DFT results

At the r2SCAN on r2SCAN+rVV10 geometries level, a surface Ir atom (bonded to H and 9 Ir, and to Si of the adsorbate; 0.1 Å above the adsorbate-free surface's top heavy atom; one of 3 alike) beside reacted SiH3(NiPr2) (split into C6H14NSi (on Ir) and 3 × H (on Ir)) on bare Ir(111) (coverage 0.98 per nm²) (remark: other products may be lower) shows an initial-state Bader charge of Ir (no core hole) of -0.47 e, an atoms-in-molecules (AIM) charge on Ir with the core vacancy present and its charge counted of -0.56 e and an initial-state ΔBE(Ir 4f7/2) range across like atoms (max − min) of 0.20 eV.